## NaCl(100) [Fm-3m]/Cu3VS4(100) [P-43m]
r2SCAN+rVV10 results
minimum interfacial distance: 2.42 Å

## K(110) [Im-3m]/MgSc2S4(110) [Fd-3m]
r2SCAN+rVV10 results
minimum interfacial distance: 3.01 Å
interface dipole: -1.82 eV

## WC(10-10) [P-6m2]/InSb(100) [F-43m]
r2SCAN+rVV10 results
minimum interfacial distance: 2.23 Å
interface dipole: 1.29 eV

## Au(111) [Fm-3m]/LaAlO3(11-20) [R-3c]
r2SCAN+rVV10 results
minimum interfacial distance: 2.33 Å
interface dipole: 0.916 eV